Simulation summary

Within transition-state theory on rev-vdW-DF2//r²SCAN+rVV10, the reaction O-SiH(NMe2)2* + NH3 → O-Si(NH2)(NMe2)2* + H2 (co-reactant's ligand exchange; following O-H* + SiH(NMe2)3 → O-SiH(NMe2)2* + HNMe2; the grafted Si is bonded to one O of the surface) on α-cristobalite SiO2(101) slab with 4.9 single Si–OH groups per square nanometer of surface (1.63 nm² cell) (remark: r2SCAN+rVV10 missed its lab check on barriers; a higher saddle may lie on the way) is found to have a log10 of the rate of crossing the barrier in s⁻¹ (from the gas at 1 Torr, per free site, 100 °C) of -11.2, a log10 of the rate of crossing the barrier in s⁻¹ (from the gas at 1 Torr, per free site, 200 °C) of -8.6, a log10 of the rate of crossing the barrier in s⁻¹ (from the gas at 1 Torr, per free site, 300 °C) of -6.8, a log10 of the rate of crossing the barrier in s⁻¹ (from the gas at 1 Torr, per free site, 400 °C) of -5.6, a log10 of the rate constant of crossing the barrier in s⁻¹ (from the adsorbed state, 100 °C) of -8.8 and a log10 of the rate constant of crossing the barrier in s⁻¹ (from the adsorbed state, 200 °C) of -4.6.
Within transition-state theory on ωB97M-V//r²SCAN+rVV10, the ligand transfer F* + SiHCl(CH3)2 → Cl* + SiHF(CH3)2, which hands Cl to a top Si atom (originally bonded to 3 N and 1 F) on β-Si3N4(0001) (θ_F = 6.0 nm⁻², θ_NH = 6.0 nm⁻²) (1.50 nm² cell) (remark: r2SCAN+rVV10 missed its lab check on barriers) is found to have a log10 of the rate of crossing the barrier in s⁻¹ (from the gas at 1 Torr, per free site, 150 °C) of -20.8, a log10 of the rate of crossing the barrier in s⁻¹ (from the gas at 1 Torr, per free site, 250 °C) of -16.8, a log10 of the rate of crossing the barrier in s⁻¹ (from the gas at 1 Torr, per free site, 350 °C) of -14.0, a log10 of the rate constant of crossing the barrier in s⁻¹ (from the adsorbed state, 150 °C) of -14.7, a log10 of the rate constant of crossing the barrier in s⁻¹ (from the adsorbed state, 250 °C) of -9.6 and a log10 of the rate constant of crossing the barrier in s⁻¹ (from the adsorbed state, 350 °C) of -6.1.
The etch step (*Si)2(*SiBr)SiBr + HF(g) → (*Si)2SiBrF + *SiHBr (HF breaking the Si-Si dimer bond) on Si(100)-(2×1), with one Br on each dimer atom (1.18 nm² cell) was studied in transition-state theory on HSE06-D3(BJ)//r²SCAN+rVV10 with a ωB97M-V cluster correction (remark: r2SCAN+rVV10 missed its lab check on barriers), where its log10 of the rate of crossing the barrier in s⁻¹ (from the gas at 1 Torr, per free site, 25 °C) equals -27.9, its log10 of the rate of crossing the barrier in s⁻¹ (from the gas at 1 Torr, per free site, 250 °C) equals -14.6, its log10 of the rate of crossing the barrier in s⁻¹ (from the gas at 1 Torr, per free site, 600 °C) equals -7.5 and its log10 of the rate constant of crossing the barrier in s⁻¹ (from the adsorbed state, 25 °C) equals -19.9.